First-principles data

At the DD-RSH-CAM with spin-orbit coupling level, tetragonal silicon ditelluride (SiTe2) [I-42d, No. 122] shows a calculated DD-RSH-CAM minimum direct gap minus fundamental gap of 0.56 eV.

At the DD-RSH-CAM with spin-orbit coupling level, triclinic ordered SrSnV2W0.5Mo0.5O11 [P1, No. 1] shows a calculated DD-RSH-CAM minimum direct gap minus fundamental gap of 0.08 eV.

At the DD-RSH-CAM with spin-orbit coupling level, monoclinic CaPb4Te5 [C2/m, No. 12] shows a calculated DD-RSH-CAM minimum direct gap minus fundamental gap of 0.03 eV.

At the DD-RSH-CAM with spin-orbit coupling level, trigonal HgGe4Te5 [P3m1, No. 156] shows a calculated DD-RSH-CAM minimum direct gap minus fundamental gap of 0.29 eV.